Ga2Mg6Sr (P4/mmm, #123), indium at the magnesium position (site 1 of 3), 1-in-24 replacement / PET-MAD-S 1.6 (machine-learned potential) / ΔE_sub: -0.55 eV
GaNi2Pt (I-4m2, #119) / r²SCAN / electronic DOS in a window of about ±0.4 eV centered on the Fermi energy: 1.144 states/eV per atom
Pt5Pd (P4/mmm) / r²SCAN / formation energy from the elements: -0.01 eV atom⁻¹
GaIn4As2Sb3 (I-4m2, #119) / HSE06 / calculated band gap Eg: 0.20 eV
Ir3Si2 (P-3m1, #164), manganese at the iridium position (11-fold site), 1-in-18 replacement / BEEF-vdW / electronic DOS in a window of about ±0.4 eV centered on the Fermi energy: 0.252 states/eV per atom / spin polarization near the Fermi level: -16.74 % / total spin moment ms of the cell: 2.717 μB / maximum site-projected spin moment: 2.765 μB
Al3PdTa2 (P6_3/mmc, #194), neutral missing aluminum atom, calculated in a cell of 36 atoms / r²SCAN+SOC / electronic DOS in a window of about ±0.4 eV centered on the Fermi energy: 0.490 states/eV per atom
chalcopyrite CuBSe2 / PBEsol / V/N: 16.5 Å3/atom
CoRh4 (110) (I4/m, #87), 8.3 Å thick / PBEsol / γ_surf: 3.03 J m-2
Al2MnTi (110) (P4/mmm, #123), 7.8 Å thick / PBEsol (remark: doubtful) / γ_surf: 1.98 J m-2
W3Mo3Al2 (R32), (10-10) surface, 4.0 Å film / HISS / calculated band gap Eg: 0.00 eV
SnPd2Sc2 (P4/mbm, #127) / SevenNet-0 (machine-learned potential) / C44: 26.38 GPa / Poisson's ratio νH in the Hill approximation: 0.400 / polycrystalline longitudinal sound velocity: 4.307 km/s / transverse elastic wave velocity in the polycrystal: 1.759 km/s / Debye temperature derived from elastic moduli: 220.6 K
ZnRhHf4 (P4/mmm, #123) / r²SCAN / cell parameter a: 3.251 angstrom / lattice constant c: 10.82 angstrom